Simulation summary

zinc-blende InP (space group F-43m), Pt on In's site, charge +1, spin 1, about Cs symmetry; DD-PBE0 on HSE06 geometries (remark: the ground state is unsure); net spin on all the In atoms: 0.28 electrons; net spin on all the P atoms: 1.17 electrons; net spin on all the Pt atoms: 0.55 electrons